[PBEsol] PdS [P42/mmc]: Hill-averaged shear modulus G_H = 20.14 GPa, isotropic Young's modulus in the Voigt–Reuss–Hill (VRH) scheme = 57.11 GPa, single-crystal elastic constant C11 = 156.4 GPa, single-crystal elastic constant C12 = 56.70 GPa, single-crystal elastic constant C13 = 113.7 GPa, single-crystal elastic constant C33 = 249.4 GPa
[r2SCAN] CaCu₂O₂ [I4₁/amd]: cell volume per atom = 13 Å3/atom